First-principles data

When OH-covered amorphous HfO2 (6.7 nm⁻²) at a HCl coverage of 0.8 nm⁻² (1.20 nm² cell) is calculated with r2SCAN+rVV10 (remark: a rebuilt layer, which a real surface needn't reach; one patch of a glass that a learned potential made), the mean Bader charge before the modification (surface Hf bonded to 1 Cl of the added atoms) is 2.67 e, the mean Bader charge after the modification (surface Hf bonded to 1 Cl of the added atoms) is 2.71 e, the mean length of the intact back bonds to O before the modification (surface Hf bonded to 1 Cl of the added atoms) is 2.102 Å and the mean length of the intact back bonds to O after the modification (surface Hf bonded to 1 Cl of the added atoms) is 2.184 Å. We ran r2SCAN+rVV10 on HCl-modified α-Al2O3(0001) (10.2 molecules/nm² adsorbed on the bare surface) (1.37 nm² cell) (remark: a rebuilt layer, which a real surface needn't reach) and found that its mean Bader charge before the modification (lifted surface Al bonded to 4 Cl of the added atoms) is 2.55 e and its mean Bader charge after the modification (lifted surface Al bonded to 4 Cl of the added atoms) is 2.47 e. We ran r2SCAN+rVV10 on hydroxylated anatase TiO2(001) (4.7 terminal OH nm⁻²) after exchange of 3.1 OH nm⁻² for F (1.28 nm² cell) (remark: a rebuilt layer, which a real surface needn't reach) and found that its mean Bader charge before the modification (surface Ti bonded to 1 F of the added atoms) is 2.31 e, its mean Bader charge after the modification (surface Ti bonded to 1 F of the added atoms) is 2.35 e, its mean length of the intact back bonds to O before the modification (surface Ti bonded to 1 F of the added atoms) is 1.944 Å and its mean length of the intact back bonds to O after the modification (surface Ti bonded to 1 F of the added atoms) is 1.945 Å. We ran r2SCAN+rVV10 on rearranged amorphous SiO2 with free OH groups after adsorption of 4.1 HF/nm² (1.45 nm² cell) (remark: a rebuilt layer, which a real surface needn't reach; one patch of a glass that a learned potential made) and found that its mean Bader charge before the modification (surface Si bonded to 1 F of the added atoms) is 3.33 e, its mean Bader charge after the modification (surface Si bonded to 1 F of the added atoms) is 3.36 e, its mean length of the intact back bonds to O before the modification (surface Si bonded to 1 F of the added atoms) is 1.639 Å and its mean length of the intact back bonds to O after the modification (surface Si bonded to 1 F of the added atoms) is 1.613 Å.